{"compound": "ZnRu₅Y₂B₂", "space_group": "P4/mbm", "method": "DFT (r2SCAN)", "electron occupation of the 2p subshell per boron atom": 2.4, "EF-referenced center of mass of the occupied B 2p partial DOS [eV]": -3.60}
{"compound": "In₃AuCa₄", "space_group": "P4/mmm", "method": "DFT (r2SCAN)", "electron occupation of the 5d subshell per gold atom": 9.8, "EF-referenced center of mass of the occupied Au 5d partial DOS [eV]": -4.43, "electron occupation of the 5s subshell per indium atom": 1.6, "EF-referenced center of mass of the occupied In 5s partial DOS [eV]": -5.28, "electron occupation of the 5p subshell per indium atom": 2.8, "EF-referenced center of mass of the occupied In 5p partial DOS [eV]": -1.58}
{"compound": "Zn₂PdMgLa", "space_group": "Imm2", "method": "DFT (r2SCAN)", "electron occupation of the 5d subshell per lanthanum atom": 2.5, "EF-referenced center of mass of the occupied La 5d partial DOS [eV]": -2.11, "electron occupation of the 4f subshell per lanthanum atom": 0.2, "EF-referenced center of mass of the occupied La 4f partial DOS [eV]": -1.67, "electron occupation of the 4d subshell per palladium atom": 9.4, "EF-referenced center of mass of the occupied Pd 4d partial DOS [eV]": -3.35}
{"compound": "Sr6V9O2S22", "space_group": "P-1", "method": "DFT (r2SCAN)", "electron occupation of the 3d subshell per vanadium atom": 3.5, "DOS-weighted average of E − E_VBM over occupied V 3d states [eV]": -2.63, "electron occupation of the 2p subshell per oxygen atom": 4.9, "DOS-weighted average of E − E_VBM over occupied O 2p states [eV]": -4.93, "electron occupation of the 3p subshell per sulfur atom": 4.7, "DOS-weighted average of E − E_VBM over occupied S 3p states [eV]": -3.14}
{"compound": "BiInSnBr6", "space_group": "P-31c", "method": "r²SCAN+rVV10", "electron occupation of the 5s subshell per tin atom": 2.0, "DOS-weighted average of E − E_VBM over occupied Sn 5s states [eV]": -5.66, "electron occupation of the 5p subshell per tin atom": 1.4, "electron occupation of the 4p subshell per bromine atom": 5.4, "DOS-weighted average of E − E_VBM over occupied Br 4p states [eV]": -3.05}
{"compound": "SnAu₃Mg₂La₃", "space_group": "Amm2", "method": "DFT (r2SCAN)", "electron occupation of the 5d subshell per lanthanum atom": 2.3, "EF-referenced center of mass of the occupied La 5d partial DOS [eV]": -2.20, "electron occupation of the 4f subshell per lanthanum atom": 0.2, "EF-referenced center of mass of the occupied La 4f partial DOS [eV]": -1.78, "electron occupation of the 5d subshell per gold atom": 9.6, "EF-referenced center of mass of the occupied Au 5d partial DOS [eV]": -5.03}
{"compound": "NaGa(TeO3)2", "space_group": "Pbca", "method": "DFT (r2SCAN)", "electron occupation of the 5p subshell per tellurium atom": 1.9, "DOS-weighted average of E − E_VBM over occupied Te 5p states [eV]": -4.18, "electron occupation of the 2p subshell per oxygen atom": 5.0, "DOS-weighted average of E − E_VBM over occupied O 2p states [eV]": -2.65}
{"compound": "Bi₂Ba₂Si₄O₁₃", "space_group": "C2/c", "method": "DFT (r2SCAN)", "electron occupation of the 5p subshell per barium atom": 5.9, "DOS-weighted average of E − E_VBM over occupied Ba 5p states [eV]": -10.64, "electron occupation of the 6s subshell per bismuth atom": 1.8, "DOS-weighted average of E − E_VBM over occupied Bi 6s states [eV]": -7.86, "electron occupation of the 6p subshell per bismuth atom": 1.3, "DOS-weighted average of E − E_VBM over occupied Bi 6p states [eV]": -3.90}
{"compound": "RuFeVTi", "space_group": "P4mm", "method": "DFT (r2SCAN)", "electron occupation of the 3d subshell per titanium atom": 2.9, "EF-referenced center of mass of the occupied Ti 3d partial DOS [eV]": -2.43, "electron occupation of the 3d subshell per vanadium atom": 3.8, "EF-referenced center of mass of the occupied V 3d partial DOS [eV]": -2.56, "electron occupation of the 3d subshell per iron atom": 6.8, "EF-referenced center of mass of the occupied Fe 3d partial DOS [eV]": -2.44}
{"compound": "NO₂BrF₄", "space_group": "Pnma", "method": "r²SCAN+rVV10", "electron occupation of the 2p subshell per nitrogen atom": 2.4, "DOS-weighted average of E − E_VBM over occupied N 2p states [eV]": -7.83, "electron occupation of the 4p subshell per bromine atom": 2.2, "DOS-weighted average of E − E_VBM over occupied Br 4p states [eV]": -5.76, "electron occupation of the 2p subshell per oxygen atom": 4.1, "DOS-weighted average of E − E_VBM over occupied O 2p states [eV]": -4.60}
{"compound": "Al₅CuTe₈", "space_group": "P-42m", "method": "r²SCAN+rVV10", "electron occupation of the 3d subshell per copper atom": 9.8, "DOS-weighted average of E − E_VBM over occupied Cu 3d states [eV]": -1.75, "electron occupation of the 3p subshell per aluminum atom": 1.8, "electron occupation of the 5s subshell per tellurium atom": 1.7, "DOS-weighted average of E − E_VBM over occupied Te 5s states [eV]": -11.54, "electron occupation of the 5p subshell per tellurium atom": 4.4}
{"compound": "TaKCs₂Te₄", "space_group": "I-42m", "method": "r²SCAN+rVV10", "electron occupation of the 5s subshell per tellurium atom": 1.8, "DOS-weighted average of E − E_VBM over occupied Te 5s states [eV]": -9.92, "electron occupation of the 5p subshell per tellurium atom": 4.8, "DOS-weighted average of E − E_VBM over occupied Te 5p states [eV]": -1.26}
{"compound": "Co₂TiZr", "space_group": "P4/mmm", "method": "DFT (r2SCAN)", "electron occupation of the 4d subshell per zirconium atom": 3.2, "EF-referenced center of mass of the occupied Zr 4d partial DOS [eV]": -2.44, "electron occupation of the 3d subshell per titanium atom": 2.9, "EF-referenced center of mass of the occupied Ti 3d partial DOS [eV]": -2.21, "electron occupation of the 3d subshell per cobalt atom": 7.8, "EF-referenced center of mass of the occupied Co 3d partial DOS [eV]": -2.50}
{"compound": "ZrSc₃C₂Te₂", "space_group": "P3m1", "method": "DFT (r2SCAN)", "electron occupation of the 5p subshell per tellurium atom": 4.5, "EF-referenced center of mass of the occupied Te 5p partial DOS [eV]": -3.62}
{"compound": "Ni₂Co₃Ta₂", "space_group": "C2/m", "method": "DFT (r2SCAN)", "electron occupation of the 5d subshell per tantalum atom": 4.2, "EF-referenced center of mass of the occupied Ta 5d partial DOS [eV]": -3.12, "electron occupation of the 3d subshell per cobalt atom": 7.8, "EF-referenced center of mass of the occupied Co 3d partial DOS [eV]": -2.36, "electron occupation of the 3d subshell per nickel atom": 8.8, "EF-referenced center of mass of the occupied Ni 3d partial DOS [eV]": -2.20}
{"compound": "InTi", "space_group": "P4/mmm", "method": "DFT (r2SCAN)", "electron occupation of the 3d subshell per titanium atom": 2.9, "EF-referenced center of mass of the occupied Ti 3d partial DOS [eV]": -1.44, "electron occupation of the 5s subshell per indium atom": 1.1, "EF-referenced center of mass of the occupied In 5s partial DOS [eV]": -6.38, "electron occupation of the 5p subshell per indium atom": 2.5, "EF-referenced center of mass of the occupied In 5p partial DOS [eV]": -3.22}
{"compound": "CeLaGeSi", "space_group": "Amm2", "method": "DFT (r2SCAN)", "electron occupation of the 4f subshell per cerium atom": 1.1, "EF-referenced center of mass of the occupied Ce 4f partial DOS [eV]": -0.41, "electron occupation of the 4s subshell per germanium atom": 1.3, "EF-referenced center of mass of the occupied Ge 4s partial DOS [eV]": -8.40, "electron occupation of the 4p subshell per germanium atom": 2.7, "EF-referenced center of mass of the occupied Ge 4p partial DOS [eV]": -2.38}
{"compound": "BiBeF5", "space_group": "C2/c", "method": "DFT (r2SCAN)", "electron occupation of the 6s subshell per bismuth atom": 1.9, "DOS-weighted average of E − E_VBM over occupied Bi 6s states [eV]": -7.26, "electron occupation of the 6p subshell per bismuth atom": 0.9, "DOS-weighted average of E − E_VBM over occupied Bi 6p states [eV]": -4.55, "electron occupation of the 2p subshell per fluorine atom": 5.6, "DOS-weighted average of E − E_VBM over occupied F 2p states [eV]": -3.07}
{"compound": "Ni₇Sc₄Ge₆", "space_group": "Im-3m", "method": "DFT (r2SCAN)", "electron occupation of the 3d subshell per scandium atom": 2.0, "EF-referenced center of mass of the occupied Sc 3d partial DOS [eV]": -2.66, "electron occupation of the 3d subshell per nickel atom": 8.9, "EF-referenced center of mass of the occupied Ni 3d partial DOS [eV]": -2.42, "electron occupation of the 4s subshell per germanium atom": 1.5, "EF-referenced center of mass of the occupied Ge 4s partial DOS [eV]": -9.36}
{"compound": "PtCoLa₂N", "space_group": "P4/mmm", "method": "DFT (r2SCAN)", "electron occupation of the 5d subshell per platinum atom": 9.0, "EF-referenced center of mass of the occupied Pt 5d partial DOS [eV]": -3.18, "electron occupation of the 2p subshell per nitrogen atom": 4.1, "EF-referenced center of mass of the occupied N 2p partial DOS [eV]": -4.15}
{"compound": "Ga₃Ti₅S", "space_group": "P6₃/mcm", "method": "DFT (r2SCAN)", "electron occupation of the 3p subshell per sulfur atom": 4.4, "EF-referenced center of mass of the occupied S 3p partial DOS [eV]": -5.91}
{"compound": "Y3Cu3Zn8", "space_group": "Immm", "method": "DFT (r2SCAN)", "electron occupation of the 4d subshell per yttrium atom": 2.7, "EF-referenced center of mass of the occupied Y 4d partial DOS [eV]": -2.21, "electron occupation of the 3d subshell per copper atom": 9.8, "EF-referenced center of mass of the occupied Cu 3d partial DOS [eV]": -3.08, "electron occupation of the 3d subshell per zinc atom": 9.9, "EF-referenced center of mass of the occupied Zn 3d partial DOS [eV]": -7.48}
{"compound": "Lu₂SiO₅", "space_group": "P2₁/c", "method": "DFT (r2SCAN)", "electron occupation of the 2p subshell per oxygen atom": 5.0, "DOS-weighted average of E − E_VBM over occupied O 2p states [eV]": -2.37}
{"compound": "SnTl₂S₂", "space_group": "P2₁/c", "method": "r²SCAN+rVV10", "electron occupation of the 6s subshell per thallium atom": 1.8, "DOS-weighted average of E − E_VBM over occupied Tl 6s states [eV]": -5.08, "electron occupation of the 6p subshell per thallium atom": 1.1, "electron occupation of the 5s subshell per tin atom": 1.6, "DOS-weighted average of E − E_VBM over occupied Sn 5s states [eV]": -6.08, "electron occupation of the 5p subshell per tin atom": 1.8}
{"compound": "LaSr₂BaSe₄", "space_group": "P2/m", "method": "r²SCAN+rVV10", "electron occupation of the 5p subshell per barium atom": 6.0, "EF-referenced center of mass of the occupied Ba 5p partial DOS [eV]": -14.26, "electron occupation of the 5d subshell per lanthanum atom": 2.0, "electron occupation of the 4f subshell per lanthanum atom": 0.2, "EF-referenced center of mass of the occupied La 4f partial DOS [eV]": -3.15, "electron occupation of the 4p subshell per selenium atom": 5.2}
{"compound": "C5H10Cl4N3O2P3", "space_group": "P-1", "method": "r²SCAN+rVV10", "electron occupation of the 2p subshell per carbon atom": 3.1, "DOS-weighted average of E − E_VBM over occupied C 2p states [eV]": -3.85, "electron occupation of the 1s subshell per hydrogen atom": 0.8, "DOS-weighted average of E − E_VBM over occupied H 1s states [eV]": -4.72, "electron occupation of the 3p subshell per phosphorus atom": 1.5, "DOS-weighted average of E − E_VBM over occupied P 3p states [eV]": -5.80}
{"compound": "BeBa₂N₂", "space_group": "I4/mmm", "method": "DFT (r2SCAN)", "electron occupation of the 5p subshell per barium atom": 5.9, "DOS-weighted average of E − E_VBM over occupied Ba 5p states [eV]": -12.59, "electron occupation of the 2p subshell per nitrogen atom": 4.6, "DOS-weighted average of E − E_VBM over occupied N 2p states [eV]": -1.59}
{"compound": "Zn₂AgLa", "space_group": "Pnma", "method": "DFT (r2SCAN)", "electron occupation of the 3d subshell per zinc atom": 9.9, "EF-referenced center of mass of the occupied Zn 3d partial DOS [eV]": -7.32}
{"compound": "Cs2AgScBr6", "space_group": "Fm-3m", "method": "r²SCAN+rVV10", "electron occupation of the 5p subshell per cesium atom": 6.0, "DOS-weighted average of E − E_VBM over occupied Cs 5p states [eV]": -6.92, "electron occupation of the 4d subshell per silver atom": 9.9, "DOS-weighted average of E − E_VBM over occupied Ag 4d states [eV]": -1.98, "electron occupation of the 3d subshell per scandium atom": 1.6, "electron occupation of the 4p subshell per bromine atom": 5.6}
{"compound": "C12H8Cl2N4Ni", "space_group": "P21/c", "method": "r²SCAN+rVV10", "electron occupation of the 3d subshell per nickel atom": 8.3, "DOS-weighted average of E − E_VBM over occupied Ni 3d states [eV]": -1.72, "electron occupation of the 2p subshell per carbon atom": 2.6, "DOS-weighted average of E − E_VBM over occupied C 2p states [eV]": -5.34, "electron occupation of the 2p subshell per nitrogen atom": 3.5, "DOS-weighted average of E − E_VBM over occupied N 2p states [eV]": -4.26}
{"compound": "V₂MnBaO₈", "space_group": "C2/m", "method": "r²SCAN+U", "electron occupation of the 2p subshell per oxygen atom": 4.9, "DOS-weighted average of E − E_VBM over occupied O 2p states [eV]": -2.12}
{"compound": "FeZrTe", "space_group": "F-43m", "method": "DFT (r2SCAN)", "electron occupation of the 3d subshell per iron atom": 7.2, "DOS-weighted average of E − E_VBM over occupied Fe 3d states [eV]": -0.99, "electron occupation of the 4d subshell per zirconium atom": 3.3, "DOS-weighted average of E − E_VBM over occupied Zr 4d states [eV]": -2.11, "electron occupation of the 5s subshell per tellurium atom": 1.6, "DOS-weighted average of E − E_VBM over occupied Te 5s states [eV]": -12.79}